Simulation summary

At the r2SCAN-L level, Y5SnS4 in I4/m shows a density of states within about 0.2 eV of the Fermi energy of 0.415 states/eV per atom.
At the DFT-PBEsol level, Ta substituting for V in VWSn in I4/mmm (1 in 10) shows a substitution energy of 0.34 eV.
According to WC, a neutral Si-site vacancy (V_Si) in lutetium pyrosilicate in P21/c (pure-element reservoirs, 44-atom supercell) (remark: doubtful: it includes the strain energy of another functional's geometry) has a formation enthalpy of 15.17 eV.
According to PET-MAD-S 1.6 (machine-learned potential), WPt5 in R32 has an incompressibility of 266 GPa.